DFT results

r2SCAN run on Ag2AuTlTiS4 in P-42m, no. 111 (remark: doubtful: the cell and its end members may not have kept one structure) finished: energy of mixing from Ag3TlTiS4 and Au3TlTiS4 in the P-43m structure = -0.103 meV/atom